HLE17 run on BiBrSe (space group No. 156), free-standing 2D crystal, 1L finished: hole conductivity effective mass (directional harmonic mean) = 1.277 m_e
PET-MAD-S 1.6 (machine-learned potential) run on Ta3As (space group I-4) (remark: without LO-TO splitting) finished: top zone-centre optical mode = 270 1/cm
r²SCAN+D3(BJ)-ATM run on HfO3Sr (space group No. 63), point defect K(Sr) (8-fold site), substitution level 1/8 finished: calculated maximum gap around the Fermi energy = 4.738 eV, calculated highest occupied to lowest unoccupied eigenvalue gap = 0.000 eV [experiment: undoped HfO3Sr (cubic perovskite, Pm-3m): band gap 6.1 eV]
DFT (PBEsol) run on Ca4IrPt(001) surface (space group No. 15), film thickness 10.5 Å finished: electron work function = 2.80 eV